First-principles data

| Crystal | Symmetry | Theory | Refractive index extrapolated to infinite wavelength | Electronic part of the relative permittivity (εel) | Refractive index at a wavelength of 589 nm | Long-wavelength Δn | Double refraction for 589 nm light | Abbe coefficient |
|---|---|---|---|---|---|---|---|---|
| Fr2NaRh3F12 | R-3m | r2SCAN shifted to the HSE06 gap | 1.70 | 2.88 | 1.74 | 0.060 | 0.093 | 19 |